Calculated properties

| compound | space group | case | functional | remark | electron effective mass [m_e] |
|---|---|---|---|---|---|
| BiCaMg$_2$P | P3m1, trigonal | - | WC | doubtful | 0.36 |
| KLaO$_6$Ti$_2$ | P4/mmm, tetragonal | +1.5% isotropic strain within the (100) plane | DFT-LDA | doubtful | 0.59 |
| Al$_3$O$_6$Y | R3, rhombohedral | uniaxial strain ε = +1.6% along [0001] | GLLB-SC | - | 0.46 |
| La$_2$O$_6$W | Ccce, orthorhombic | - | GGA-PBEsol | doubtful | 2.20 |
| Cd2SSe | P3m1 | -0.5% biaxial strain in the (0001) plane | PBE+D4 | - | 0.08 |
| GeSi$_6$ | R3m, rhombohedral | - | DFT-LDA | - | 0.26 |
| GaIn$_3$Te$_4$ | - | nanosheet, +4.5% in-plane biaxial strain | DFT-LDA | - | 0.13 |
| Ge$_2$SbScTe$_5$ | Cm, monoclinic | - | r²SCAN | - | 0.11 |